With SCAN0, we obtain for Zr2Pt2GaSb (I-42d) (external pressure of 4 GPa) a calculated smallest direct gap of 2.305 eV.
With PET-OMat-S (machine-learned potential), we obtain for B3N2P (I-4m2) a lowest optical phonon at the zone centre (negative if imaginary) of 312.4 cm⁻¹, a mean lattice thermal conductivity at 300 K of 155.7 W/(m K), a lattice thermal conductivity across the c axis at 300 K of 182.6 W/(m K) and a mean lattice thermal conductivity at 300 K with a single isotope of each element of 170.8 W/(m K).
Calculations on AsSeBr (P6_3mc) with rMS-RPBEl (remark: doubtful: it includes the strain energy of another functional's geometry) yield a formation energy of -0.17 eV per atom.
Calculations on La2PtAg3 (Pmm2) with BEEF-vdW yield a volume of 25.2 Å³ per atom.
Calculations on TiNiAl4 (Amm2) with PBEsol yield a density of states within about 0.2 eV of the Fermi level of 0.556 states/eV per atom, a shear modulus (Hill average) of 67.93 GPa, a Young's modulus (Hill average) of 171.6 GPa, a Drude plasma energy (mean over directions) of 3.948 eV, a resistivity times mean free path, ρλ (mean over directions) of 13.93 10⁻¹⁶ Ω m² and a Poisson's ratio (Hill average) of 0.263.
Calculations on HfTaGe (I4/mmm) with PBEsol yield a volume of 17.9 Å³ per atom.
Calculations on Ba4Hf3O10 (I4/mmm) (at 8 GPa) with PBEsol yield a lowest optical phonon at the zone centre (negative if imaginary) of 50.46 cm⁻¹, a mean electronic relative permittivity of 4.666, a long-wavelength refractive index (mean over directions) of 2.160 and a birefringence (extraordinary less ordinary index) of 0.015.
With PBEsol, we obtain for Ba3Ta2O8 (R-3m) a volume of 17.1 Å³ per atom.
Calculations on SrCaPt2Cd (Imm2) with PET-MAD-S 1.6 (machine-learned potential) yield a bulk modulus of 70 GPa.
With MS-PBEl, we obtain for HfTiGe (I4/mmm) a calculated band gap of 0.00 eV.
Calculations on ordered CdS0.8Se0.2 (R3m) (external pressure of 4 GPa) with HSE06 yield a lattice constant a of 4.112 Å, a lattice constant c of 50.43 Å, a density of 5.190 g/cm³, a mean distance to the nearest neighbour of 2.507 Å, a shortest distance from S to its first shell of neighbours of 2.492 Å and a longest distance from S to its first shell of neighbours of 2.507 Å.
With PET-OMat-S (machine-learned potential), we obtain for ordered Hf0.75Ti0.25C (I4/mmm) a bulk modulus of 232 GPa.